crystal & space group & case & functional & static frequency of the softest supercell mode at room temperature from SCPH with an MLIP [cm⁻¹] & static-limit frequency of the lowest-lying mode that doubles the unit cell, from SCPH at room temperature with a machine-learned force field [cm⁻¹] & SCPH anharmonicity parameter σ at room temperature with quantum nuclear motion, using a machine-learning interatomic potential & SCPH phonon free energy at room temperature using a machine learning interatomic potential [meV atom⁻¹] & lowest temperature of dynamical stability from SCPH with an MLIP [K] & anharmonicity score at room temperature for classical nuclei from SCPH with an ML potential \\
\hline
Zn$_{24}$Be$_{7}$SiTe$_{32}$ & P$\bar{4}$3m & temperature: 300 & PET-OMAD, anharmonic (SCPH), on a structure that the potential relaxed and DFT didn't & 30 & 30 & 0.25 & -35.3 & 0.0 & 0.24 \\
TlGaSe$_{2}$ & I4/mcm & temperature: 300 & PET-OMAD, anharmonic (SCPH), on a structure that the potential relaxed and DFT didn't & 15 & 15 & 0.27 & -63.5 & 0.0 & 0.27 \\